First-principles data

h-BN, N antisite on the B site complexed with a vacant B site, at the measured lattice, charge 0, spin 1/2, about Cs symmetry, nucleus: N with 3 B at 1.44 to 1.49 Å, 2.46 Å from the atom with the most spin by r2SCAN on HSE06 geometries (remark: in a test radical the isotropic part was over 25% off the all-electron value) → isotropic part of the nitrogen-14 hyperfine tensor 10.2 MHz, axial part b of the ¹⁴N hyperfine interaction (A∥ = a_iso + 2b) 1.57 MHz